First-principles data

Task: estimate the HSE06-D3(BJ)//r2SCAN+rVV10 result for the reaction ZrCl4 → ZrCl3* + Cl* (dissociative adsorption) on bare Si(100), with buckled dimers (p(2×2)) (1.18 nm² cell) (remark: r2SCAN+rVV10 missed its lab check on barriers; a higher saddle may lie on the way; the saddle covers only a later part of the step; the saddle covers only part of the step).
Answer: barrier ΔE‡ to the back reaction 0.06 eV

Task: estimate the rev-vdW-DF2//r2SCAN+rVV10 result for the reaction O-H* + BCl3 + NH3 → O-BCl2* + NH3·HCl (first ligand exchange) on OH-terminated α-cristobalite SiO$_2$(101) with 4.9 OH nm⁻² as single silanols (1.63 nm² cell) (remark: r2SCAN+rVV10 missed its lab check on barriers; a higher saddle may lie on the way; the saddle covers only a later part of the step; the saddle covers only part of the step).
Answer: backward activation energy from the adsorbed product complex 0.00 eV

Q: What does HSE06-D3(BJ)//r2SCAN+rVV10 with a CCSD(T) cluster correction give for the etch step (*N)2(*NH)SiF + Cl(g) → (*N)2SiClF + *NH• (Cl• breaking the Si-N back bond (to *NH), from the Si side) on β-Si$_3$N$_4$(0001) slab whose surface carries 6.0 F atoms and 6.0 NH species per nm² (1.50 nm² cell) (remark: this method missed its lab check on barriers; a higher saddle may lie on the way; a lower path may exist; any barrier to the etchant's arrival is left out; other bonds change too; semilocal DFT tends to lower or remove radicals' barriers; the saddle covers only a later part of the step; the saddle covers only part of the step; the saddle may be that of another motion)?
A: The activation barrier in the reverse direction is 0.41 eV.